Calculated properties

InGaZnO₄ (amorphous), O atom (neighbours Ga at 1.88 Å (which has 4 O), Zn at 1.96 Å (4 O), In at 2.11 Å (5 O), In at 2.19 Å (5 O); 3.05 Å from the defect) at an O vacancy holding one H (charge +1; as H on metal; the missing O was bonded to 1 In, 1 Ga and 1 Zn; nearest metals Zn at 1.9 Å, Ga at 2.0 Å, In at 2.2 Å, Ga at 2.6 Å and Ga at 2.9 Å) | HSE06 on r²SCAN geometries (remark: such values missed their lab check; a learned potential made the glass) | NQCC C_Q for ¹⁷O: -2.15 MHz | quadrupole asymmetry parameter η: 0.25